{"compound": "stannic selenide", "space_group": "I-42d, No. 122", "system": "(110)-oriented surface, atoms: as cut", "method": "band alignment in G0W0 (on r²SCAN's bands)", "E_vac − E_VBM at the G0W0 level [eV]": 6.89, "electron affinity χ at the G_0W_0 level [eV]": 4.64, "measured": "SnSe2 (P-3m1): electron affinity = 5.18 eV (n-type)"}
{"compound": "Pb2IBrF2", "space_group": "P4mm", "system": "(110) surface", "method": "band alignment in G0W0 (on r²SCAN's bands)", "E_vac − E_VBM at the G0W0 level [eV]": 7.43, "electron affinity χ of the lowest-energy surface from G_0W_0 [eV]": 3.62}
{"compound": "Cd2OS", "space_group": "Pna21, No. 33", "system": "(100)-oriented surface", "method": "band alignment in G0W0 (on r²SCAN's bands)", "E_vac − E_VBM at the G0W0 level [eV]": 7.23, "electron affinity χ of the lowest-energy surface from G_0W_0 [eV]": 5.52}
{"compound": "Ga4K2O7", "space_group": "P21/c, No. 14", "system": "(10-2)-oriented surface", "method": "band alignment in G0W0 (on r²SCAN's bands)", "E_vac − E_VBM at the G0W0 level [eV]": 8.41, "electron affinity χ of the lowest-energy surface from G_0W_0 [eV]": 3.03}
{"compound": "BiAgOTe", "space_group": "P4/nmm, No. 129", "system": "(100)-oriented surface", "method": "band alignment in G0W0 (on r²SCAN's bands)", "remark": "about 0.6 eV more on a face of like energy", "E_vac − E_VBM at the G0W0 level [eV]": 4.81, "electron affinity χ of the lowest-energy surface from G_0W_0 [eV]": 4.16}
{"compound": "Bi4As2S3", "space_group": "P-3m1", "system": "(0001) surface", "method": "band alignment in G0W0 (on r²SCAN's bands)", "E_vac − E_VBM at the G0W0 level [eV]": 6.49, "electron affinity χ at the G_0W_0 level [eV]": 5.61, "hole barrier height Φ_h from CdTe (G0W0, most stable facet) [eV]": 0.20, "limiting band-offset barrier for carriers from CdTe (G₀W₀) [eV]": -1.12, "conduction-band discontinuity ΔE_C with respect to CdTe (one-shot GW, lowest-energy surface) [eV]": -1.12}
{"compound": "ErBiO3", "space_group": "R3c", "system": "(10-10) surface", "method": "band alignment in G0W0 (on r²SCAN's bands)", "remark": "from the mean of two faces 0.4 eV apart; a learned potential puts a cut that couldn't be used 0.28 J/m² lower; 4f levels left out", "E_vac − E_VBM at the G0W0 level [eV]": 6.56, "electron affinity χ at the G_0W_0 level [eV]": 1.98, "height of the G0W0 conduction band minimum above the proton reduction level at pH 7 [eV]": 2.04, "O₂/H₂O redox energy at pH 7 relative to the G0W0 quasiparticle VBM [eV]": 1.31, "limiting driving force for water splitting at pH 7 on the most stable surface (G0W0) [eV]": 1.31}
{"compound": "Cd3ZnTe4", "space_group": "I-42m", "system": "(110) surface", "method": "band alignment in G0W0 (on r²SCAN's bands)", "E_vac − E_VBM at the G0W0 level [eV]": 6.26, "electron affinity χ at the G_0W_0 level [eV]": 4.25}
{"compound": "BaTe2O6", "space_group": "Cmcm", "system": "(110) surface", "method": "band alignment in G0W0 (on r²SCAN's bands)", "E_vac − E_VBM at the G0W0 level [eV]": 7.20, "electron affinity χ of the lowest-energy surface from G_0W_0 [eV]": 3.09}
{"compound": "TlCl", "space_group": "Cmcm", "system": "(010) surface", "method": "band alignment in G0W0 (on r²SCAN's bands)", "E_vac − E_VBM at the G0W0 level [eV]": 6.67, "electron affinity χ of the lowest-energy surface from G_0W_0 [eV]": 2.59}
{"compound": "tetrapotassium diphosphate", "space_group": "P63/mmc, No. 194", "system": "(10-10)-oriented surface", "method": "G0W0 from r²SCAN, with the vacuum from r²SCAN", "remark": "the crystal distorts in a learned potential", "E_vac − E_VBM at the G0W0 level [eV]": 6.50, "electron affinity χ at the G_0W_0 level [eV]": -0.66}
{"compound": "TiK2Si3O9", "space_group": "P63/m, No. 176", "system": "(10-10)-oriented surface", "method": "band alignment in G0W0 (on r²SCAN's bands)", "E_vac − E_VBM at the G0W0 level [eV]": 8.39, "electron affinity χ of the lowest-energy surface from G_0W_0 [eV]": 1.92}